Computed values

PtN2 (Pa-3), interstitial Zn
functional: r2SCAN
single-atom zinc binding energy in the host: -9.41 eV
voltage on addition of one Zn atom: -4.70 V
change in cell volume induced by one extra zinc atom: 22.4 Å³
Zn-induced change in net cell magnetic moment (one atom added): 1.86 μ_B

Zr5NbC5 (C2/m, no. 12), zinc at an interstitial site (Zn(i))
functional: r2SCAN
single-atom zinc binding energy in the host: -2.31 eV
voltage on addition of one Zn atom: -1.16 V
change in cell volume induced by one extra zinc atom: 11.5 Å³
Zn-induced change in net cell magnetic moment (one atom added): 0.00 μ_B